crystal  space group  case  method  remark  result  experiment
rhombohedral InRhF6  R-3  Ni_Rh center, substitution level 1/4  MS2  -  computed widest gap in the density of states around EF 2.331 eV; computed energy gap between occupied and unoccupied states 0.000 eV  -
trigonal Mg2PbF6  P-31m  -  DFT-r2SCAN  -  computed widest gap in the density of states around EF 5.820 eV; computed energy gap between occupied and unoccupied states 5.820 eV  -
tetragonal Cu2ZnSnS4  P-42c  Zn_i (q = 0) center, supercell of 32 atoms  r2SCAN0  -  computed widest gap in the density of states around EF 1.498 eV; computed energy gap between occupied and unoccupied states 1.498 eV  -
B3N2As  I-4m2  -  DFT-HSE06  -  computed widest gap in the density of states around EF 1.709 eV; computed energy gap between occupied and unoccupied states 1.709 eV  -
orthorhombic BaCaZnS3  Cmcm  -  DFT-HSE06  -  computed widest gap in the density of states around EF 3.174 eV; computed energy gap between occupied and unoccupied states 3.174 eV  -
monoclinic Zr2TiSn2Se10  C2/m  Ti_Zr (q = 0) center, supercell of 30 atoms  HSE06+D3(BJ)  -  computed widest gap in the density of states around EF 0.727 eV; computed energy gap between occupied and unoccupied states 0.727 eV  -
orthorhombic Sc2Cu2Hf2AsS7  Pmc21  far configuration  DFT-HSE06  -  computed widest gap in the density of states around EF 0.336 eV; computed energy gap between occupied and unoccupied states 0.000 eV  -
Cd2SnO4  Pbam  neutral Ti interstitial, 28-atom cell  DFT-HSE06  -  computed widest gap in the density of states around EF 1.102 eV; computed energy gap between occupied and unoccupied states 0.329 eV  -
BaLa2PdO5  P4/mbm  Cl substituting for O (6-fold site), 1 in 20  r2SCAN+D3(BJ)-ATM  doubtful  computed widest gap in the density of states around EF 1.396 eV  -
monoclinic MgLu2TiO6  P21/c  V_Ti (q = 0) center, supercell of 40 atoms  DFT-HSE06  -  computed widest gap in the density of states around EF 2.917 eV; computed energy gap between occupied and unoccupied states 1.341 eV; total spin magnetic moment of the cell 4 μB; largest on-site spin moment 0.749 μB  -
monoclinic Li3LuBr6  C2  V_Li (q = 0) center (site 3 of 3), supercell of 30 atoms  DFT-HSE06  -  computed widest gap in the density of states around EF 5.691 eV; computed energy gap between occupied and unoccupied states 0.000 eV  -
wurtzite-stannite Cu2CdGeS4  -  Hg_Cd center, with 12.5% mercury  DFT-HSE06  -  computed widest gap in the density of states around EF 1.637 eV; computed energy gap between occupied and unoccupied states 1.637 eV  undoped Cu2CdGeS4 (orthorhombic, Pmn21): band gap 2.05 eV
tetragonal SrCuAs  I41md  -  DFT-HSE06  -  computed widest gap in the density of states around EF 0.624 eV; computed energy gap between occupied and unoccupied states 0.624 eV  -
trigonal HgAlSCl  P3m1  Tl_Hg center, substitution level 1/9  HSE06+D3(BJ)  -  computed widest gap in the density of states around EF 1.498 eV; computed energy gap between occupied and unoccupied states 0.000 eV  -
Hg5Zn3Te8  P1  Cd substituting for Zn (site 2 of 3), 1 in 6  r2SCAN50  -  computed widest gap in the density of states around EF 2.618 eV; computed energy gap between occupied and unoccupied states 2.618 eV  -
orthorhombic Ga6PSb5  Pmm2  -  Hartree-Fock  -  computed widest gap in the density of states around EF 5.661 eV; computed energy gap between occupied and unoccupied states 5.661 eV  -